First-principles data

At the HSE06 ΔSCF on r2SCAN+rVV10 geometries level, a surface Zn atom (bonded to 4 O, and to O of the adsorbate; 1.1 Å below the adsorbate-free surface's top heavy atom; one of 2 alike) beside the adsorbed product of the step OH* + EtOH → OEt* + H2O on hydroxylated wurtzite ZnO(0001), with 5.6 bridging OH per nm² (coverage 0.92 per nm²) (remark: the slab has an unscreened polarization field; the slab's own field lowers the top's lines by roughly 0.2 eV against the substrate's; the product may have lower forms) shows a Zn 2p3/2 BE shift from the substrate signal of 0.50 eV.